Task: estimate the HSE06@PBE result for PbGa2Te4 (Cccm).
Answer: calculated E_gap 1.24 eV

Task: estimate the r2SCAN+rVV10 result for In4N2PSb (Cm).
Answer: In-site bond distance averaged over the first neighbor shell 2.282 Å

Task: estimate the GW (G₀W₀@r2SCAN) result for In2TeSe (P-6m2).
Answer: calculated E_gap 0.91 eV

Task: estimate the LDA result for CuAgAl2S3Te (Cm) (remark: doubtful: it includes the strain energy of another functional's geometry).
Answer: configurational energy relative to the ordered P1 structure containing 67% unlike pairs 9.306 meV per atom

Task: estimate the GGA-PBEsol result for Ba2MnSe4 (Fmmm) (uniaxially strained by -3% along [100], zero transverse strain) (remark: not the ground state).
Answer: calculated E_gap 0.00 eV

Q: What does r2SCAN+rVV10 give for AlSbSe (P21/m) (remark: doubtful: it includes the strain energy of another functional's geometry)?
A: The ΔHf is -0.54 eV atom⁻¹.

Task: estimate the GGA-PBEsol result for CaCrNiAs2 (I-4m2) (spiral order, spins rotating in 120° steps).
Answer: unit-cell edge length a 3.896 Å, c-axis length 11.16 Å, ρ 5.895 g cm⁻³ and average nearest-neighbor distance 2.503 Å

Task: estimate the TASK result for C10H4F3NO2S (P21/c) (at 2 GPa) (remark: doubtful).
Answer: hole conductivity effective mass (directional harmonic mean) 4.954 m0

Task: estimate the GGA-PBEsol result for Cd8SeTe7 (Pmm2).
Answer: transverse acoustic velocity vT in polycrystalline form 1.564 km/s and θD from the mean sound velocity 162.6 K

Q: What does PET-OMAD-S (machine-learned potential) give for filled skutterudite LaRu4Sb12?
A: The V/N is 23.4 Å^3/atom.

Task: estimate the r²SCAN result for Mg3MoN4 (Pmn21) (+0.75% biaxial strain in the (010) plane).
Answer: V/N 12.9 Å^3/atom

Task: estimate the HSE06+D3(BJ) result for Ta2MoS2Se4 (P3m1).
Answer: calculated E_gap 0.00 eV